{"compound": "zincblende gallium mononitride", "space_group": "F-43m", "system": "under uniaxial strain of +1.6% in the [110] direction, other dimensions fixed", "method": "mTASK", "mean electron mass [electron masses]": 0.16, "measured": "unstrained GaN (zincblende, F-43m): electron mass 0.15 m_e"}